First-principles data

clean ruthenium (0001) surface, reaction C3H7O* → C3H6 + O* + H* at a full inhibitor layer of isopropanol (bound by iPrOH → C3H7O* + ½ H2; 3.8 per nm²), 1.57 nm² surface unit cell by transition-state theory on rev-vdW-DF2//r²SCAN+rVV10 (remark: r2SCAN+rVV10 missed its lab check on layers' densities and losses; the saddle may be that of another motion; with estimated vibrations) -> log10 k_fwd (k_fwd in s⁻¹) at 250 °C 4.2